Simulation summary

Calculations on Ge2Si (I-4m2) with Tersoff (force field) yield a lowest ω_opt(Γ) (< 0 if imaginary) of 136.6 1/cm.

With PBE, we obtain for GaIn2O6Sc (R3) (+1.5% biaxial strain in the (0001) plane) a harmonic mean of the directional hole effective masses of 1.742 m_e.

With PBE, we obtain for NbO5Ta (Cm) (-0.75% biaxial strain in the (001) plane) a harmonic mean of the directional hole effective masses of 1.288 m_e, a total energy per atom referenced to zero strain of 1.117 meV per atom and an average in-plane stress (σ_xx + σ_yy)/2 (tensile > 0) of -1.224 GPa.

With AM05, we obtain for BaCaO6Ru2 (Amm2) a calculated bandgap energy of 0.00 eV.